First-principles data

We ran optB88-vdW on BaPd₆Si₄ (P-6m2, #187) and found that its electronic density of states near the Fermi level (within about 0.4 eV) is 0.412 states/eV per atom.
We ran DFT-PBEsol on Sc2Te3 (R-3c) and found that its compression modulus is 52 GPa.
When Y₈CoIr₃Pd₂ (Pm, #6) is calculated with DFT-r2SCAN, the density is 8.204 g/cm³, the average nearest-neighbor distance ⟨dNN⟩ is 2.916 angstrom, the length of lattice vector a is 8.340 angstrom, the unit-cell edge length b is 4.814 angstrom, the unit cell dimension c is 8.341 angstrom and the conventional unit-cell parameter β is 109.5 deg.
When Al substituting for In (11-fold site) in ScAuIn5 (P4/mmm) (1 in 20) is calculated with DFT-PBEsol, the substitutional energy is 0.03 eV.